Calculations on tetragonal PbHg4Se2Te3 in No. 119 with r²SCAN (remark: without LO-TO splitting) yield an ω_max(Γ) of 149 cm⁻¹.
Calculations on tetragonal AgCuAsO4 in No. 82 ([100], [001] shear strain component = +4.5%) with r²SCAN yield a calculated electronic band gap of 0.5 eV.
Calculations on Li4Sr3SnGeN6 in Cm with AM05 (remark: doubtful) yield a hole effective mass m_h* harmonically averaged over directions of 1.353 mₑ.
Calculations on orthorhombic Sn2Ge5C in No. 35 ((100) in-plane biaxial strain of +1.6%, no out-of-plane cell relaxation) with GFN1-xTB (tight binding) (remark: without LO-TO splitting) yield an ω_max(Γ) of 410 cm⁻¹.